First-principles data

Al$_2$O$_3$, lattice Al atom given an initial recoil energy, corundum structure, bonded to 6 O, 190-atom cell at 0 K, kicked about 3° off [0001], 46° from pointing at a bonded neighbour, on a line that passes 0.1 Å from the Al atom 2.6 Å ahead; r2SCAN molecular dynamics (remark: not checked against measurements); energy stored in the relaxed damage (after a recoil of 27.1 eV) 2.30 eV; energy stored in the relaxed damage (after a recoil of 29.7 eV) 2.30 eV; energy stored in the relaxed damage (after a recoil of 35.7 eV) 2.30 eV; energy stored in the relaxed damage (after a recoil of 42.8 eV) 3.71 eV; energy stored in the relaxed damage (after a recoil of 46.9 eV) 6.81 eV; energy stored in the relaxed damage (after a recoil of 51.4 eV) 8.09 eV
cubic SiC in F-43m, lattice C atom given an initial recoil energy, bonded to 4 Si, 184-atom cell at 0 K, kicked about 3° off [110], 33° from pointing at a bonded neighbour, on a line that passes 0.2 Å from the C atom 3.1 Å ahead, one trajectory after a recoil of 24.8 eV; PBEsol on r2SCAN geometries (remark: not checked against measurements); energy stored in the relaxed damage 6.80 eV